compound & symmetry & method & remark & energy of mixing from PdAu6In and PdAu6Al in the I4/mmm structure [meV/atom] \\
\hline
Pd2Au12AlIn & Cmmm & r2SCAN & doubtful: it includes the strain energy of another functional's geometry & 5.013 \\